First-principles data

Formula & Symmetry & Case & Functional & Remark & Work function φ [eV] \\
\hline
Mo2Se2TeS & - & Sn substituting for Mo (next to 2 Mo, 2 S, 3 Se and 1 Te) in a sheet, 1 in 12 & DFT-PBE & doubtful & 5.08 \\
ullmannite-type PdSbS & P2$_1$3 & (0 0 1) surface plane, 6.3 Å thick film & r2SCAN+rVV10 & - & 4.96 \\